DFT results

polar orthorhombic (Pca21) HfO2 with V on 12.5% of the cation sites and compensating vacancies on 3.12% of the cation sites, stress-free, one quasi-random Hf27V4O64 cell, single domain, axis 1 the long one and 3 along the polarization as counted from fluorite by PBEsol (remark: not checked against measurements) -> piezoelectric coefficient d33 -2.9 pm/V, piezoelectric coefficient d31 -6.8 pm/V, piezoelectric coefficient d32 -1.0 pm/V, piezoelectric coefficient d15 -7.3 pm/V, piezoelectric coefficient d24 11.2 pm/V, effective piezoelectric coefficient d33,f of a clamped film along c -4.81 pm/V
w-AlN with 12.5% of the cation sites occupied by Mg and 12.5% by Hf (dopants in every other c-plane only), stress-free, Al36Mg6Hf6N48 cell, single domain by r²SCAN+rVV10 (remark: this method missed its lab check) -> piezoelectric coefficient d33 9.0 pm/V, piezoelectric coefficient d31 -3.6 pm/V, piezoelectric coefficient d15 -3.6 pm/V, effective piezoelectric coefficient d33,f of a clamped film along c 6.07 pm/V
Al0.75Sc0.25N (wurtzite), Gd content 4.17% of cation sites, stress-free, one quasi-random Al34Sc12Gd2N48 cell, single domain by HSE06 (remark: the same calculation in r2SCAN+rVV10 missed its lab check) -> piezoelectric coefficient d33 15.3 pm/V, piezoelectric coefficient d31 -5.8 pm/V, piezoelectric coefficient d15 -2.9 pm/V, effective piezoelectric coefficient d33,f of a clamped film along c 9.17 pm/V
Ga/La co-substituted wurtzite AlN with cation-site fractions of 12.5% Ga and 12.5% La, stress-free, one quasi-random Al36Ga6La6N48 cell, single domain by PBEsol (remark: the same calculation in r2SCAN+rVV10 missed its lab check) -> piezoelectric coefficient d33 8.0 pm/V, piezoelectric coefficient d31 -3.4 pm/V, piezoelectric coefficient d15 -7.6 pm/V, effective piezoelectric coefficient d33,f of a clamped film along c 5.45 pm/V
Pca21-phase Hf0.5Zr0.5O2 doped with 12.5% Y and 6.25% Ge (cation-site basis) and containing 3.12% compensating O vacancies (O-site basis), stress-free, one quasi-random Hf13Zr13Y4Ge2O62 cell, single domain, axis 1 the long one and 3 along the polarization as counted from fluorite by PBEsol (remark: not checked against measurements; functionals disagree widely) -> piezoelectric coefficient d33 -3.3 pm/V, effective piezoelectric coefficient d33,f of a clamped film along c -3.93 pm/V
wurtzite AlN with Zn on 8.33% of the cation sites and Zr on 8.33% of the cation sites, stress-free, one quasi-random Al40Zn4Zr4N48 cell, single domain by r²SCAN+rVV10 (remark: this method missed its lab check) -> piezoelectric coefficient d33 7.7 pm/V, piezoelectric coefficient d31 -3.1 pm/V, piezoelectric coefficient d15 -3.2 pm/V, effective piezoelectric coefficient d33,f of a clamped film along c 5.46 pm/V
wurtzite AlN with Y on 8.33% of the cation sites, with the dopants filling adjacent basal planes in turn, stress-free, Al44Y4N48 cell, single domain by HSE06 (remark: the same calculation in r2SCAN+rVV10 missed its lab check) -> piezoelectric coefficient d33 6.7 pm/V, piezoelectric coefficient d31 -2.8 pm/V, piezoelectric coefficient d15 -4.1 pm/V, effective piezoelectric coefficient d33,f of a clamped film along c 4.78 pm/V
Zn/Zr co-substituted wurtzite AlN with cation-site fractions of 12.5% Zn and 12.5% Zr, stress-free, one quasi-random Al36Zn6Zr6N48 cell, single domain by r²SCAN+rVV10 (remark: this method missed its lab check) -> piezoelectric coefficient d33 11.8 pm/V, piezoelectric coefficient d31 -4.5 pm/V, piezoelectric coefficient d15 -3.0 pm/V, effective piezoelectric coefficient d33,f of a clamped film along c 7.87 pm/V
wurtzite-structure AlN alloyed with Sc at 41.7% cation-site occupancy, Sc atoms filling entire columns along c, stress-free, Al28Sc20N48 cell, single domain by r²SCAN+rVV10 -> piezoelectric coefficient d33 34.1 pm/V, piezoelectric coefficient d31 -11.8 pm/V, piezoelectric coefficient d15 -2.0 pm/V, effective piezoelectric coefficient d33,f of a clamped film along c 16.41 pm/V
wurtzite GaN with Mg on 16.7% of the cation sites and Si on 16.7% of the cation sites, stress-free, one quasi-random Ga32Mg8Si8N48 cell, single domain by HSE06 (remark: the same calculation in r2SCAN+rVV10 missed its lab check) -> piezoelectric coefficient d33 3.3 pm/V, piezoelectric coefficient d31 -1.6 pm/V, piezoelectric coefficient d15 -3.0 pm/V, effective piezoelectric coefficient d33,f of a clamped film along c 2.47 pm/V
polar orthorhombic Hf0.5Zr0.5O2 (Pca2₁) with N on 6.25% of anion sites, charge-compensated by vacancies on 3.12% of O sites, stress-free, one quasi-random Hf16Zr16O58N4 cell, single domain, axis 1 the long one and 3 along the polarization as counted from fluorite by LDA (remark: not checked against measurements; the polar phase is strongly distorted; functionals disagree widely) -> piezoelectric coefficient d33 5.5 pm/V, effective piezoelectric coefficient d33,f of a clamped film along c 5.73 pm/V
wz-Al0.67Sc0.33N with Ti and compensating vacancies on 12.5% and 4.17% of the cation lattice sites, respectively, stress-free, one quasi-random Al24Sc16Ti6N48 cell, single domain by r²SCAN+rVV10 (remark: this method missed its lab check) -> piezoelectric coefficient d33 68.2 pm/V, piezoelectric coefficient d31 -22.5 pm/V, piezoelectric coefficient d15 -0.9 pm/V, effective piezoelectric coefficient d33,f of a clamped film along c 25.41 pm/V
polar o-ZrO2 with 18.8% of the cations replaced by Fe and 4.69% of the O sites left vacant as compensation, stress-free, one quasi-random Zr26Fe6O61 cell, single domain, axis 1 the long one and 3 along the polarization as counted from fluorite by r²SCAN+rVV10 (remark: not checked against measurements) -> piezoelectric coefficient d33 -9.5 pm/V, piezoelectric coefficient d31 -5.9 pm/V, piezoelectric coefficient d32 -7.6 pm/V, piezoelectric coefficient d15 0.3 pm/V, piezoelectric coefficient d24 19.8 pm/V, effective piezoelectric coefficient d33,f of a clamped film along c -12.41 pm/V
wz-AlN with Si and compensating vacancies on 12.5% and 4.17% of the cation lattice sites, respectively, stress-free, one quasi-random Al40Si6N48 cell, single domain by r²SCAN (remark: the same calculation in r2SCAN+rVV10 missed its lab check) -> piezoelectric coefficient d33 5.1 pm/V, piezoelectric coefficient d31 -2.0 pm/V, piezoelectric coefficient d15 -2.5 pm/V, effective piezoelectric coefficient d33,f of a clamped film along c 3.99 pm/V
wurtzite AlN with B on 4.17% of the cation sites and La on 4.17% of the cation sites, stress-free, one quasi-random Al44B2La2N48 cell, single domain by LDA (remark: the same calculation in r2SCAN+rVV10 missed its lab check) -> piezoelectric coefficient d33 6.7 pm/V, piezoelectric coefficient d31 -2.8 pm/V, piezoelectric coefficient d15 -4.6 pm/V, effective piezoelectric coefficient d33,f of a clamped film along c 4.84 pm/V
Ca/Sn co-substituted wurtzite AlN with cation-site fractions of 8.33% Ca and 8.33% Sn, stress-free, one quasi-random Al40Ca4Sn4N48 cell, single domain by LDA (remark: the same calculation in r2SCAN+rVV10 missed its lab check) -> piezoelectric coefficient d33 7.9 pm/V, piezoelectric coefficient d31 -3.4 pm/V, piezoelectric coefficient d15 -4.5 pm/V, effective piezoelectric coefficient d33,f of a clamped film along c 5.37 pm/V
wurtzite ZnO with Li on 16.7% of the cation sites and Y on 16.7% of the cation sites, stress-free, one quasi-random Zn32Li8Y8O48 cell, single domain by LDA (remark: the same calculation in r2SCAN+rVV10 missed its lab check) -> piezoelectric coefficient d33 19.9 pm/V, piezoelectric coefficient d31 -9.2 pm/V, piezoelectric coefficient d15 -12.4 pm/V, effective piezoelectric coefficient d33,f of a clamped film along c 9.63 pm/V
polar orthorhombic (Pca21) HfO2 with N on 1.56% of the anion sites and F on 1.56% of the anion sites, stress-free, Hf32O62NF cell, single domain, axis 1 the long one and 3 along the polarization as counted from fluorite by r²SCAN+rVV10 (remark: not checked against measurements) -> piezoelectric coefficient d33 -1.8 pm/V, piezoelectric coefficient d31 -2.5 pm/V, piezoelectric coefficient d32 -1.8 pm/V, piezoelectric coefficient d15 -2.4 pm/V, piezoelectric coefficient d24 6.3 pm/V, effective piezoelectric coefficient d33,f of a clamped film along c -3.09 pm/V
polar orthorhombic (Pca21) ZrO2 with Ba on 9.38% of the cation sites and compensating vacancies on 4.69% of the O sites, stress-free, one quasi-random Zr29Ba3O61 cell, single domain, axis 1 the long one and 3 along the polarization as counted from fluorite by HSE06 (remark: not checked against measurements; the polar phase is strongly distorted) -> piezoelectric coefficient d33 -2.0 pm/V, piezoelectric coefficient d31 0.7 pm/V, piezoelectric coefficient d32 -3.1 pm/V, piezoelectric coefficient d15 5.4 pm/V, piezoelectric coefficient d24 5.9 pm/V, effective piezoelectric coefficient d33,f of a clamped film along c -2.72 pm/V
wurtzite Ga0.75Sc0.25N with La on 16.7% of the cation sites, stress-free, one quasi-random Ga28Sc12La8N48 cell, single domain by HSE06 (remark: the same calculation in r2SCAN+rVV10 missed its lab check) -> piezoelectric coefficient d33 14.3 pm/V, piezoelectric coefficient d31 -6.3 pm/V, piezoelectric coefficient d15 -6.6 pm/V, effective piezoelectric coefficient d33,f of a clamped film along c 7.76 pm/V
Al0.67Sc0.33N (wurtzite), Y content 4.17% of cation sites, stress-free, one quasi-random Al30Sc16Y2N48 cell, single domain by HSE06 (remark: the same calculation in r2SCAN+rVV10 missed its lab check) -> piezoelectric coefficient d33 26.5 pm/V, piezoelectric coefficient d31 -9.5 pm/V, piezoelectric coefficient d15 -2.3 pm/V, effective piezoelectric coefficient d33,f of a clamped film along c 13.54 pm/V
polar orthorhombic (Pca21) ZrO2 with Sn on 3.12% of the cation sites and uncompensated vacancies on 1.56% of the O sites, stress-free, one quasi-random Zr31SnO63 cell, single domain, axis 1 the long one and 3 along the polarization as counted from fluorite by LDA (remark: not checked against measurements) -> piezoelectric coefficient d33 -3.1 pm/V, piezoelectric coefficient d31 -0.8 pm/V, piezoelectric coefficient d32 -3.7 pm/V, piezoelectric coefficient d15 -2.3 pm/V, piezoelectric coefficient d24 9.4 pm/V, effective piezoelectric coefficient d33,f of a clamped film along c -4.65 pm/V
Ga0.75Sc0.25N (wurtzite), Al content 25% of cation sites, stress-free, one quasi-random Ga24Sc12Al12N48 cell, single domain by LDA (remark: the same calculation in r2SCAN+rVV10 missed its lab check) -> piezoelectric coefficient d33 11.8 pm/V, piezoelectric coefficient d31 -4.6 pm/V, piezoelectric coefficient d15 -3.5 pm/V, effective piezoelectric coefficient d33,f of a clamped film along c 7.22 pm/V
Sr/Si co-substituted wurtzite AlN with cation-site fractions of 4.17% Sr and 4.17% Si, stress-free, one quasi-random Al44Sr2Si2N48 cell, single domain by HSE06 (remark: the same calculation in r2SCAN+rVV10 missed its lab check) -> piezoelectric coefficient d33 5.6 pm/V, piezoelectric coefficient d31 -2.2 pm/V, piezoelectric coefficient d15 -3.3 pm/V, effective piezoelectric coefficient d33,f of a clamped film along c 4.20 pm/V
BeO (wurtzite), Mg content 25% of cation sites, stress-free, one quasi-random Be36Mg12O48 cell, single domain by r²SCAN (remark: not checked against measurements) -> piezoelectric coefficient d33 6.2 pm/V, piezoelectric coefficient d31 -2.8 pm/V, piezoelectric coefficient d15 -1.7 pm/V, effective piezoelectric coefficient d33,f of a clamped film along c 4.12 pm/V
orthorhombic Pca2_1 Hf0.5Zr0.5O2:Sc (6.25% of cation sites) with compensating vacancies on 1.56% and additional uncompensated vacancies on 3.12% of the O sites, stress-free, one quasi-random Hf15Zr15Sc2O61 cell, single domain, axis 1 the long one and 3 along the polarization as counted from fluorite by HSE06 (remark: not checked against measurements) -> piezoelectric coefficient d33 -2.3 pm/V, piezoelectric coefficient d31 -3.3 pm/V, piezoelectric coefficient d32 -1.6 pm/V, piezoelectric coefficient d15 -3.4 pm/V, piezoelectric coefficient d24 6.4 pm/V, effective piezoelectric coefficient d33,f of a clamped film along c -3.68 pm/V
polar o-HfO2 with 3.12% of the cations replaced by Pb and 1.56% of the O sites left vacant as compensation, stress-free, one quasi-random Hf31PbO63 cell, single domain, axis 1 the long one and 3 along the polarization as counted from fluorite by HSE06 (remark: not checked against measurements) -> piezoelectric coefficient d33 -1.4 pm/V, piezoelectric coefficient d31 -4.1 pm/V, piezoelectric coefficient d32 -2.0 pm/V, piezoelectric coefficient d15 -3.7 pm/V, piezoelectric coefficient d24 5.4 pm/V, effective piezoelectric coefficient d33,f of a clamped film along c -3.11 pm/V
wurtzite Al0.67Sc0.33N with Mg on 4.17% of the cation sites and O on 4.17% of the anion sites, stress-free, one quasi-random Al30Sc16Mg2N46O2 cell, single domain by LDA (remark: the same calculation in r2SCAN+rVV10 missed its lab check) -> piezoelectric coefficient d33 48.8 pm/V, piezoelectric coefficient d31 -16.7 pm/V, piezoelectric coefficient d15 -2.3 pm/V, effective piezoelectric coefficient d33,f of a clamped film along c 19.99 pm/V
Sr/Si co-substituted wurtzite GaN with cation-site fractions of 8.33% Sr and 8.33% Si, stress-free, one quasi-random Ga40Sr4Si4N48 cell, single domain by r²SCAN (remark: the same calculation in r2SCAN+rVV10 missed its lab check) -> piezoelectric coefficient d33 3.8 pm/V, piezoelectric coefficient d31 -1.6 pm/V, piezoelectric coefficient d15 -3.9 pm/V, effective piezoelectric coefficient d33,f of a clamped film along c 2.75 pm/V
Ti-substituted Pca2₁ HfO2, 25% of cation sites, stress-free, one quasi-random Hf24Ti8O64 cell, single domain, axis 1 the long one and 3 along the polarization as counted from fluorite by LDA (remark: not checked against measurements) -> piezoelectric coefficient d33 -1.9 pm/V, piezoelectric coefficient d31 -4.9 pm/V, piezoelectric coefficient d32 -2.3 pm/V, piezoelectric coefficient d15 -5.4 pm/V, piezoelectric coefficient d24 10.8 pm/V, effective piezoelectric coefficient d33,f of a clamped film along c -3.99 pm/V
cation–anion codoped Pca2₁ HfO2 (Al on 3.12% of cation sites, F on 1.56% of anion sites), stress-free, one quasi-random Hf31AlO63F cell, single domain, axis 1 the long one and 3 along the polarization as counted from fluorite by HSE06 (remark: not checked against measurements) -> piezoelectric coefficient d33 -1.6 pm/V, piezoelectric coefficient d31 -5.3 pm/V, piezoelectric coefficient d32 -1.4 pm/V, piezoelectric coefficient d15 -5.1 pm/V, piezoelectric coefficient d24 5.1 pm/V, effective piezoelectric coefficient d33,f of a clamped film along c -3.28 pm/V
Pca21-phase Hf0.5Zr0.5O2 doped with 12.5% Gd and 6.25% Ge (cation-site basis) and containing 3.12% compensating O vacancies (O-site basis), stress-free, one quasi-random Hf13Zr13Gd4Ge2O62 cell, single domain, axis 1 the long one and 3 along the polarization as counted from fluorite by LDA (remark: not checked against measurements) -> piezoelectric coefficient d33 -2.7 pm/V, piezoelectric coefficient d31 4.2 pm/V, piezoelectric coefficient d32 -2.0 pm/V, piezoelectric coefficient d15 12.8 pm/V, piezoelectric coefficient d24 17.3 pm/V, effective piezoelectric coefficient d33,f of a clamped film along c -1.97 pm/V